When the reaction Zn-O + CH3OH → Zn-OCH3 + H-O of one molecule with one Zn-O bond in glassy InGaZnO$_{4}$ (at one 1.97 Å bond picked for a low transition state, with the attacked Zn bonded to 4 O, and the leaving O to 2 Zn and 2 In at angles of 84°, 113° and 166° to the bond, before the molecule comes) is calculated with r2SCAN+rVV10 (remark: a learned potential made the glass), the Bader charge of the attacked Zn is 1.29 e and the Bader charge of the leaving O is -1.28 e.